DFT results

* HfNa₈O₆ (No. 148): PBE formation energy -1.7 eV per atom
* Ba2FeTaO6 (P4/mmm): PBEsol formation energy -2.7 eV per atom
* Ge₃Sb₂Se₂STe₃ (No. 8): LDA (remark: doubtful: it includes the strain energy of another functional's geometry) formation energy -0.1 eV per atom
* Ge2BiSb3Te8 (Pm), sheet, 1 layer: rev-vdW-DF2 formation energy -0.1 eV per atom
* CuAl2S4 (R3m), sheet, 1 layer: MACE-MPA-0 (machine-learned potential) (remark: doubtful: it includes the strain energy of another functional's geometry) formation energy -0.8 eV per atom
* orthorhombic NiTiSi (No. 62): LDA (remark: doubtful: it includes the strain energy of another functional's geometry) formation energy -0.9 eV per atom
* Ba2MoWO8 (I-4): BLYP formation energy -2.9 eV per atom
* TiSiC₂ (No. 160): MACE-MPA-0 (machine-learned potential) formation energy -0.1 eV per atom